Formula, Case, Theory, Remark, log10 of the forward rate constant in s⁻¹ at 200 °C, log10 of the forward rate constant in s⁻¹ at 300 °C, log10 of the forward rate constant in s⁻¹ at 400 °C
splitting of RuO(C6H6)* into co-products RuO* and C6H6* on the (10-15) face of ruthenium, -, harmonic transition-state theory on RPBE//rev-vdW-DF2, a bond is so stretched that an adsorbate may be little more than its pieces, 9.5, 10.1, 10.6
reaction MoCp(CO)2(NO)* → MoCp(CO)(NO)* + CO* on Mo(321) precovered with 1.8 (Cp) per nm², surface cell area 1.67 nm², harmonic transition-state theory on r2SCAN+rVV10//rev-vdW-DF2, "the same calculation in rev-vdW-DF2 missed its lab check on clean surfaces' barriers; an adsorbed state may be short-lived; may be too fast, as any rise to the separated fragments isn't counted", 8.0, 8.9, 9.5